We ran r²SCAN+rVV10 on triclinic C13H15FN2O3 (P-1, #2) and found that its atomic volume is 9 Å³/atom. When orthorhombic PdRuMg4La2 (Amm2, #38) is calculated with r2SCAN, the interband contribution to ε2 at 0.5 eV is 73, the interband contribution to ε2 at 0.75 eV is 40, the interband contribution to ε2 at 1 eV is 29, the interband contribution to ε2 at 1.25 eV is 25, the interband contribution to ε2 at 1.5 eV is 21 and the interband contribution to ε2 at 2 eV is 18. We ran r2SCAN on RaMgGe (P4/nmm) and found that its interband contribution to ε2 at 0.5 eV is 5.3, its interband contribution to ε2 at 0.75 eV is 4.4, its interband contribution to ε2 at 1 eV is 4.7, its interband contribution to ε2 at 1.25 eV is 5.9, its interband contribution to ε2 at 1.5 eV is 8.4 and its interband contribution to ε2 at 2 eV is 23. We ran r2SCAN on orthorhombic Ir2FeZr3 (Cmmm, #65) and found that its ρλ along the worst axis is 13.0 ×10⁻¹⁶ Ω m² and its current spin polarization is 21 %. When monoclinic UInBr5 (C2/c, #15) is calculated with r²SCAN+U, the calculated minimum direct band gap is 1.58 eV and the calculated band gap with SOC is 1.46 eV. We ran r2SCAN on orthorhombic AlHf4C2 (Cmcm, #63) and found that its enthalpy of formation is -0.7 eV per atom. When rhombohedral tellurium (R-3m, #166) is calculated with r²SCAN+rVV10, the interband contribution to ε2 at 0.5 eV is 65, the interband contribution to ε2 at 0.75 eV is 18, the interband contribution to ε2 at 1 eV is 6.2, the interband contribution to ε2 at 1.25 eV is 3.0, the interband contribution to ε2 at 1.5 eV is 1.7 and the interband contribution to ε2 at 2 eV is 0.71. We ran r2SCAN on tetragonal InIr4La2Sb3 (P-4m2, #115) and found that its D(EF) with spin-orbit interaction is 0.62 per eV per atom. We ran r2SCAN on orthorhombic GaAuSrBa (Amm2, #38) and found that its Sr quadrupolar coupling magnitude is 26.3 MHz, its highest Sr NQR frequency is 4.31 MHz, its electric field gradient (EFG) Vzz at gallium nuclei is -4.78 ×10²¹ V/m², its ηQ(Ga) is 0.65, its Ga quadrupolar coupling magnitude is 19.8 MHz and its highest Ga NQR frequency is 10.6 MHz. We ran r2SCAN on tetragonal RuFe3Ta4 (P4/mmm, #123) and found that its logarithmic volume derivative of the magnetic moment is 2.27 and its inverse volume compressibility is 225 GPa. We ran r2SCAN on rhombohedral CrScS3 (R-3, #148) and found that its enthalpy of formation is -1.6 eV per atom. When orthorhombic AlGd2 (Pnma, #62) is calculated with r2SCAN, the shortest Gd–Al bond length is 3.06 Å. When hexagonal RuTaAs (P-6m2, #187) is calculated with r2SCAN, the interband contribution to ε2 at 0.5 eV is 61, the interband contribution to ε2 at 0.75 eV is 40, the interband contribution to ε2 at 1 eV is 28, the interband contribution to ε2 at 1.25 eV is 26, the interband contribution to ε2 at 1.5 eV is 26 and the interband contribution to ε2 at 2 eV is 19. We ran r²SCAN+rVV10 on rhombohedral SnBi6Se10 (R-3m, #166) and found that its effective mass of holes in the a–b plane is 1.0 m₀ and its effective mass of holes in the c direction is 2.4 m₀. We ran r2SCAN on K2PaTaO6 (P4mm) and found that its average Bader volume per K atom is 17.4 Å3, its average Bader volume per Pa atom is 15.4 Å3, its average Bader volume per Ta atom is 9.5 Å3 and its average Bader volume per O atom is 14.7 Å3. We ran r²SCAN+rVV10 on orthorhombic ScTeSe (Cmcm, #63) and found that its ρλ along the worst axis is 150 ×10⁻¹⁶ Ω m².